Simulation summary

Crystal & System & Functional & Remark & Photon energy of vertical emission on electron capture at charge 0, if radiative [eV] & E_abs for electron photoemission to the conduction band from q = -1 (vertical) [eV] & Vertical PL energy, valence band hole captured by the defect at q = -1 [eV] & Optical ionization energy (vertical) for hole detrapping from charge 0 [eV] \\
\hline
ferroelectric orthorhombic hafnium(IV) oxide & Ti atom occupying a Hf lattice site, spin-polarized, total moment 0 μB at charge state 0 and 1 μB at charge state -1 & hybrid DFT (HSE06) & such energies were too low in their lab check & 1.25 & 3.43 & 2.66 & 4.84 \\